DFT results

Task: estimate the r²SCAN result for CaAgBiS3 (P21/m, No. 11).
Answer: elastic constant (C46) -1.0 GPa

Q: What does r2SCAN+rVV10 give for Sr3As2F (C2/c)?
A: The mean Bader charge (Sr) is 1.45 e, the mean Bader charge (As) is -1.73 e and the mean Bader charge (F) is -0.89 e.

Task: estimate the r²SCAN result for Rb3In3RuO8 (R-3m, No. 166).
Answer: electron mass (in the ab plane) 5.0 m_e

Q: What does r²SCAN give for Ti9W4Co (P63/mmc, No. 194)?
A: The mean Bader basin volume (Ti) is 13.0 Å³, the mean Bader basin volume (W) is 23.9 Å³ and the mean Bader basin volume (Co) is 23.2 Å³.

Q: What does r²SCAN give for NbNi12Ga3 (P4/mmm, No. 123)?
A: The nearest neighbours (Ni–Ga) is 2.48 Å, the nearest neighbours (Ni–Ni) is 2.50 Å and the nearest neighbours (Nb–Ni) is 2.53 Å.

Task: estimate the r²SCAN result for La6PdGe2 (P-62m, No. 189).
Answer: states at the Fermi level 0.96 per eV per atom

Task: estimate the r²SCAN result for AuGa (Pnma, No. 62).
Answer: plasma frequency 6.34 eV, rms Fermi velocity 10.6 ×10⁵ m/s, resistivity times mean free path 13.8 ×10⁻¹⁶ Ω m², lowest plasma frequency 5.32 eV, highest plasma frequency 7.36 eV and resistivity times mean free path along best axis 10.5 ×10⁻¹⁶ Ω m²

Q: What does r2SCAN+rVV10 give for C34H26O4 (P-1)?
A: The volume is 9.1 Å³/atom.

Task: estimate the r2SCAN+rVV10 result for K4PaNp3S8 (R-3m).
Answer: mean Bader basin volume (K) 20.7 Å³, mean Bader basin volume (Pa) 20.8 Å³, mean Bader basin volume (Np) 21.5 Å³ and mean Bader basin volume (S) 32.0 Å³

Task: estimate the r²SCAN result for BaMg2RhGa (P4/mmm).
Answer: states at the Fermi level per eV per atom of its element (Ba 5d) 0.80, states at the Fermi level per eV per atom of its element (Rh 4d) 0.30, states at the Fermi level per eV per atom of its element (Ga 4s) 0.006 and states at the Fermi level per eV per atom of its element (Ga 4p) 0.38

Task: estimate the r²SCAN result for Ta4InSnC2 (P-6m2, No. 187).
Answer: mean Bader basin volume (Ta) 14.2 Å³, mean Bader basin volume (In) 22.4 Å³, mean Bader basin volume (Sn) 22.8 Å³ and mean Bader basin volume (C) 11.3 Å³

Q: What does r²SCAN give for NiAu3Zn (Cmcm, No. 63)?
A: The formation energy is -0.08 eV/atom.

Q: What does HSE06 give for CsKB2Br8 (P-3, No. 147)?
A: The calculated least direct gap is 6.06 eV, the calculated band gap with spin-orbit coupling is 5.92 eV and the calculated least direct gap with spin-orbit coupling is 5.92 eV.

Q: What does r²SCAN give for YSc4Si4 (P212121)?
A: The volume is 19.7 Å³/atom.

Q: What does r²SCAN give for KBe2ScF8 (C2/m, No. 12)?
A: The formation energy is -3.69 eV/atom.

Task: estimate the r²SCAN result for LaCu2In (Pmma, No. 51).
Answer: resistivity times mean free path along worst axis 19.9 ×10⁻¹⁶ Ω m² and spin polarisation of current 4 %

Task: estimate the r2SCAN+rVV10 result for Gd2H2IBr3 (P3m1, No. 156).
Answer: electron density of states mass 24 m_e, effective density of conduction states at 300 K 2.9e+21 per cm³, distance to the next conduction band of its spin 0.00 eV, hole mass 2.3 m_e, hole density of states mass 4.7 m_e and effective density of valence states at 300 K 2.6e+20 per cm³

Task: estimate the r²SCAN result for NaBa2ReO6 (Fm-3m, No. 225).
Answer: highest NQR line (O) 0.043 MHz

Task: estimate the r²SCAN result for ThCr2Si2-type SrCo2Si2 (I4/mmm, No. 139) (remark: metallic, and in good metals electrons carry most of the heat).
Answer: electronic thermal conductivity by Wiedemann Franz at 300 K 48 W/(m K), bulk over shear modulus 1.22, longitudinal sound speed 5.72 km/s, transverse sound speed 3.58 km/s, mean sound speed 3.94 km/s, Debye temperature 461 K and minimum lattice thermal conductivity 1.1 W/(m K)

Q: What does r²SCAN give for CuZn5Ga (C2/c, No. 15)?
A: The interband ε2 (0.5 eV) is 157, the interband ε2 (0.75 eV) is 72, the interband ε2 (1 eV) is 42, the interband ε2 (1.25 eV) is 38, the interband ε2 (1.5 eV) is 44 and the interband ε2 (2 eV) is 36.

Task: estimate the r2SCAN+rVV10 result for RbAgAl2Br8 (P-3, No. 147).
Answer: formation energy -1.29 eV/atom

Task: estimate the r²SCAN result for Sc4CoCu2Zn (R-3m, No. 166) (remark: metallic, and in good metals electrons carry most of the heat).
Answer: bulk over shear modulus 1.85, longitudinal sound speed 5.42 km/s, transverse sound speed 3.04 km/s, mean sound speed 3.38 km/s, Debye temperature 391 K and minimum lattice thermal conductivity 0.97 W/(m K)

Task: estimate the r²SCAN result for La2RhPt3Sn4 (P-4m2, No. 115).
Answer: permittivity at 633 nm (ε1) -0.82 and permittivity at 633 nm (ε2) 15

Task: estimate the r2SCAN+rVV10 result for KNaGa2Br8 (R-3, No. 148).
Answer: energy above hull 7 meV/atom, cohesive energy 2.96 eV/atom and density 3.74 g/cm³